RhIrP6 (No. 12)
functional: r2SCAN
imaginary part of the dielectric constant due to interband transitions at 0.5 eV: 0.30
imaginary part of the dielectric constant due to interband transitions at 0.75 eV: 0.22
imaginary part of the dielectric constant due to interband transitions at 1 eV: 0.32
imaginary part of the dielectric constant due to interband transitions at 1.25 eV: 0.54
imaginary part of the dielectric constant due to interband transitions at 1.5 eV: 0.85
imaginary part of the dielectric constant due to interband transitions at 2 eV: 1.7

KEuAsO4 (No. 11)
functional: HSE06
theoretical bandgap: 1.9 eV

Sc2MgO (No. 160)
functional: r2SCAN
imaginary part of the dielectric constant due to interband transitions at 0.5 eV: 81
imaginary part of the dielectric constant due to interband transitions at 0.75 eV: 36
imaginary part of the dielectric constant due to interband transitions at 1 eV: 30
imaginary part of the dielectric constant due to interband transitions at 1.25 eV: 22
imaginary part of the dielectric constant due to interband transitions at 1.5 eV: 17
imaginary part of the dielectric constant due to interband transitions at 2 eV: 12

(C6H10N2)Cl2 (No. 2)
functional: r²SCAN+rVV10
stiffness coefficient c11: 22.1 GPa
stiffness coefficient c12: 16.2 GPa
stiffness coefficient c13: 21.5 GPa
stiffness coefficient c22: 40.5 GPa
stiffness coefficient c23: 26.8 GPa
stiffness coefficient c33: 41.3 GPa

HfAu4Ga (Cmmm)
functional: r2SCAN
partial DOS of Hf 5d states at E_F per eV and Hf atom: 0.32
partial DOS of Au 5d states at E_F per eV and Au atom: 0.051
partial DOS of Ga 4s states at E_F per eV and Ga atom: 0.22
partial DOS of Ga 4p states at E_F per eV and Ga atom: 0.11

Cr2Ru2N (No. 166)
functional: r²SCAN + spin-orbit coupling
magnetocrystalline anisotropy constant: 0.15 MJ/m³
MAE: 0.027 meV per magnetic atom

PbFePuO5 (No. 15)
functional: r²SCAN+U shifted to the HSE06 gap
refractive index n (λ → ∞): 2.22
clamped-ion dielectric permittivity ε(∞): 4.94
n(589 nm): 2.33
birefringence Δn at long wavelengths: 0.062
birefringence at 589 nm: 0.069
optical absorption edge at 1 μm⁻¹ (direct transitions only): 2.74 eV

CuC2N8·H2O (No. 15)
functional: r2SCAN
stiffness coefficient c44: 19.8 GPa
stiffness coefficient c55: 38.4 GPa
stiffness coefficient c66: 30.2 GPa
stiffness coefficient c15: -56.0 GPa
stiffness coefficient c25: -24.6 GPa
stiffness coefficient c35: -22.2 GPa

ordered W0.5Mo0.5Al (No. 99)
functional: r2SCAN
cell volume per atom: 15 Å3/atom

Ba4Mg3In (No. 123)
functional: r2SCAN
reflectance at 450 nm: 54 %
reflectance at 550 nm: 57 %
reflectance at 633 nm: 52 %
reflectance at 650 nm: 51 %

Bi2CdSe4 (No. 12)
functional: r²SCAN+rVV10
n(Bi 6s) per atom summed over filled states: 2.0
band center ε_6s − E_VBM of occupied Bi states: -10.24 eV
n(Bi 6p) per atom summed over filled states: 2.3
n(Cd 4d) per atom summed over filled states: 10
band center ε_4d − E_VBM of occupied Cd states: -8.11 eV
n(Se 4p) per atom summed over filled states: 4.7

KLiFeCl5 (No. 15)
functional: HSE06
magnitude of the largest Fe magnetic moment within atomic spheres: 3.94 Bohr magnetons
magnitude of the largest Cl magnetic moment within atomic spheres: 0.14 Bohr magnetons

Pr3CCl5 (No. 15)
functional: r²SCAN+rVV10
shortest Pr–C bond length: 2.32 angstrom
shortest Pr–Cl bond length: 2.81 angstrom

Ba3Ga2SnO8 (No. 164)
functional: r2SCAN
stiffness coefficient c11: 192 GPa
stiffness coefficient c12: 63.6 GPa
stiffness coefficient c13: 50.0 GPa
stiffness coefficient c33: 240 GPa
stiffness coefficient c44: 39.1 GPa
stiffness coefficient c14: -5.2 GPa

RaSiO3 (No. 19)
functional: r2SCAN
Ra-site V_zz: 27.0 ×10²¹ V/m²
η_Q(Ra): 0.72
Si-site V_zz: -4.05 ×10²¹ V/m²
η_Q(Si): 0.81

Cs2OsO2Br4 (I4/mmm)
functional: r²SCAN+rVV10
cell volume per atom: 31 Å3/atom

KTl2CeOF5 (I4mm)
functional: HSE06
theoretical direct gap E_g^dir: 4.47 eV
theoretical SOC-corrected band gap: 4.27 eV
theoretical lowest direct bandgap including spin-orbit interaction: 4.27 eV

Sc8RhPt2 (No. 12)
functional: r2SCAN
absorption cross section per unit volume of a small sphere in water from 400 to 700 nm: 18 μm²/μm³
absorption cross section per unit volume of a small sphere in water from 700 to 1350 nm: 5.6 μm²/μm³

Li4TaNb3O12 (R3)
functional: r2SCAN
energy spacing of the two uppermost valence bands: 0.00 eV

Ac2MgCrO6 (P21/c)
functional: r²SCAN+U
Cr magnetic moment: 1.67 Bohr magnetons

KGaPu2Cl8 (P2/m)
functional: r²SCAN+rVV10
electron effective mass for density of states calculations: 7.5 m0
N_c at 300 K: 5.2e+20 cm^-3
splitting between the lowest CB and the next like-spin CB: 0.00 eV
energy of the opposite-spin conduction band minimum above the CBM: 1.62 eV
effective mass of a hole (m*_h): 8.6 m0
hole density-of-states effective mass: 4.8 m0

Ta4W3 (I4/mmm)
functional: r2SCAN
average atomic basin volume of tantalum from Bader analysis: 16.1 Å³
average atomic basin volume of tungsten from Bader analysis: 18.2 Å³

ScNi5Al7 (No. 44)
functional: r2SCAN
Sc-site V_zz: -0.59 ×10²¹ V/m²
η_Q(Sc): 0.91
size of the Sc NMR quadrupolar coupling C_Q: 3.14 MHz
highest-frequency Sc NQR line: 0.613 MHz

ScFe6Si6 (No. 191)
functional: r2SCAN
average net Bader charge per Sc atom: 1.54 e
average net Bader charge per Fe atom: -0.04 e
average net Bader charge per Si atom: -0.22 e